DFT results

Calculations on neutral O in an interstitial position in Cl<sub>5</sub>KNa<sub>4</sub> (C2/m, no. 12) (calculated in a cell of 30 atoms) with DFT (r2SCAN) yield a maximum host-atom displacement of 0.477 Å.
With DFT-PBEsol, we obtain for a neutral vacancy on the O sublattice (next to 1 Ge) in Fe<sub>4</sub>GeMgO<sub>8</sub> (F-43m, no. 216) (calculated in a cell of 28 atoms) a maximum host-atom displacement of 0.178 Å.
Calculations on a neutral N interstitial in Pt7Cu (Fm-3m) (32-atom cell) with DFT-PBE yield a maximum host-atom displacement of 0.238 Å.
Calculations on neutral Li in an interstitial position in I<sub>3</sub>Sb (P-31m, no. 162) (calculated in a cell of 24 atoms) with PBE+D3(BJ) yield a maximum host-atom displacement of 0.095 Å.
Calculations on neutral H in an interstitial position in MoS<sub>4</sub>V (P-6m2, no. 187) (calculated in a cell of 24 atoms) with PBE+D3(BJ) yield a maximum host-atom displacement of 0.209 Å.
With DFT (r2SCAN), we obtain for neutral Cu in an interstitial position in HfO<sub>4</sub>Ti (Pmc2<sub>1</sub>, no. 26) (calculated in a cell of 24 atoms) a maximum host-atom displacement of 0.351 Å.
Calculations on a neutral H interstitial in PbMg2S3O12 (P63/m) (36-atom cell) with DFT-PBE yield a maximum host-atom displacement of 0.156 Å.
Calculations on a neutral O interstitial in Ta2O5 (Cmmm) (28-atom cell) with DFT-PBEsol yield a maximum host-atom displacement of 0.724 Å.
Calculations on a neutral Sc self-interstitial in InO<sub>6</sub>Sc<sub>2</sub>Y (R3, no. 146) (calculated in a cell of 40 atoms) with DFT-PBEsol yield a maximum host-atom displacement of 1.760 Å.
With DFT-PBE, we obtain for a neutral vacancy on the Si sublattice (site 3 of 4) in C<sub>2</sub>GeSi<sub>3</sub> (Pmm2, no. 25) (calculated in a cell of 24 atoms) a maximum host-atom displacement of 0.406 Å.
With DFT (r2SCAN), we obtain for a neutral Se self-interstitial in GeSeSn<sub>2</sub>Te<sub>2</sub> (P3m1, no. 156) (calculated in a cell of 24 atoms) a maximum host-atom displacement of 0.903 Å.
Calculations on a neutral O self-interstitial in Co<sub>3</sub>Li<sub>2</sub>NbO<sub>8</sub> (R-3m, no. 166) (calculated in a cell of 28 atoms) with DFT-PBEsol yield a maximum host-atom displacement of 0.771 Å.